{"compound": "Ba4Zn2In", "space_group": "R-3m", "system": "(10-11) surface, 14.6 Å film", "method": "r2SCAN+SOC", "γ_surf [J/m²]": 0.45}
{"compound": "Ni₂TbGe₂ (100) surface", "space_group": "I4/mmm, tetragonal", "system": "4.0 Å thin film", "method": "DFT-HSE06", "remark": "doubtful: it includes the strain energy of another functional's geometry", "γ_surf [J/m²]": 0.92}
{"compound": "SnN2", "space_group": "Pa-3", "system": "(001) surface, 12.7 Å film", "method": "DFT-PBEsol", "γ_surf [J/m²]": 1.51}
{"compound": "In₂ZnPd₈ (110) surface", "space_group": "C2/m, monoclinic", "system": "3.9 Å thin film", "method": "DFT-HSE06", "remark": "doubtful: it includes the strain energy of another functional's geometry", "γ_surf [J/m²]": 1.44}